Simulation summary

compound  case  functional  remark  result
amorphous Si3N4 with 4.3 NH2 and 4.3 NH per nm²  reaction [C5H7O2]* + WCl5 → Cl* + [C5H7O2]WCl4 at a full inhibitor layer of acetylacetone (enol) (bound by Hacac + NH2* → C5H7O2* + NH3; 3.4 per nm²), less one molecule per cell,, 1.16 nm² cell  rev-vdW-DF2//r2SCAN+rVV10  not checked against measurements; its edge-sharing tetrahedra may be unusually reactive; one patch of a glass that a learned potential made; the slab has a lower form  transition-state energy relative to the separated reactants 1.80 eV; activation barrier from the adsorbed state 3.43 eV; ΔEr for forming the adsorbed products from the non-interacting reactants -0.16 eV; reaction energy from the separated reactants to the separated products -0.99 eV
amorphous InGaZnO4 generated with a cooling rate of 3 K/ps  In atom (bonded to 7 O; to 6 O without the defect; 2.84 Å from the defect) at interstitial H (charge -1; as a hydroxyl; nearest metals Ga at 2.4 Å, Zn at 2.5 Å, Zn at 2.6 Å, In at 2.7 Å and In at 2.8 Å)  r2SCAN  not checked against measurements; a learned potential made the glass; metals trap two of the electrons, and in HSE06 such forms are almost never as stable as charge +1; includes a lasting rearrangement of the glass; without the cell's charged background, about 0.2 eV higher per unit of positive charge; with the core hole its sign may differ  initial-state In 1s core-level shift (CLS) from the mean In binding energy in the defect-free film 0.38 eV; initial-state contribution to the In 1s binding energy shift, referenced to the same atom with no defect present 0.14 eV
dehydrated amorphous SiO2 with strained, exposed Si sites and 1.4 free OH/nm²  O atom (in OH; bonded to H, and to Si of the surface; accepting an H bond from O, donating an H bond to O) of reacted H2O (split into OH (on Si) and H (on O)), θ = 0.69 nm⁻²  PBEsol ΔSCF on r2SCAN+rVV10 geometries  not checked against measurements; one small patch, and a learned potential made the glass; the surface is metastable, as it has a lower form; other products may be lower  O 1s chemical shift referenced to the oxygen atom bonded to 2 H in the free H2O molecule -1.03 eV
clean (001) surface of silicon with 2×1 periodicity  reaction GeH2(g) → GeH2* (addition to dangling bonds; the Ge atom bridges the two sites) at neighbouring atoms of two dimers in one row (bare Si and bare Si), 2.36 nm² slab cell  rev-vdW-DF2//r2SCAN+rVV10  not checked against measurements; a state with two lone dangling bonds may have a lower, spin-polarized form  energy of reaction, from isolated reactants to product -2.52 eV